Within RPBE//rev-vdW-DF2, SiCl on Si-terminated HfSi(210) (b < c < a setting) (remark: the same calculation in rev-vdW-DF2 missed its lab check; some starts fell apart, so it may be short-lived) is found to have a ΔE_form with SiH₄, HCl and H₂ gases as the energy reference of -0.73 eV.
The band of the antisymmetric N-H stretch of hydrogen-bonded NH2 bonded to Si (one mode per cell) at the reacting site before the step N-MoCl4* + NH3 → N-MoCl3(NH2)* + HCl (earlier: MoCl5 binds at N-H and loses Cl as HCl; one surface proton had also moved) on NH₂/NH-terminated β-Si₃N₄(0001) (6.0 NH₂ nm⁻², 6.0 NH nm⁻²) (cell covering 1.5 square nanometres) was studied in r²SCAN+rVV10 (remark: such values missed their lab check in r2SCAN+rVV10), where its ν̃_harm equals 3558 cm⁻¹ and its harmonic wavenumber with deuterium substituted for hydrogen equals 2620 cm⁻¹.
Within BEEF-vdW on rev-vdW-DF2 geometries, an ordered monolayer of the phosphonic acid C12H11O3P (R-PO(OH)2 → RPO3H* + ½ H2, R = biphenyl-4-yl) on pristine Cu(111) (5.21 molecules/nm², 2 per cell) (remark: this kind of calculation missed its lab check; such changes were mostly too negative) is found to have a work function change upon coating of -1.21 eV.
A C atom (in C6H17HfN2O; bonded to 3 H and C; one of 2 alike) of the adsorbed product of the step O-Hf(NEtMe)3* + H2O → O-Hf(NEtMe)2(OH)* + HNEtMe (earlier: Hf(NEtMe)4 binds at O-H and loses NEtMe as HNEtMe) on hydroxylated α-Al2O3(0001), with 15.3 bridging OH per nm² (coverage 0.73 per nm²) was studied in r²SCAN on r²SCAN+rVV10 geometries (remark: the product may have lower forms), where its C Bader charge (ground state) equals 0.01 e, its Bader charge on C in the core-hole state, including the charge of the hole equals -1.10 e, its core-hole-induced increase in the adsorbate's Bader electron count (overestimates CT) equals 0.09 and its range of initial-state C 1s core-level shifts among like atoms (max − min) equals 0.06 eV.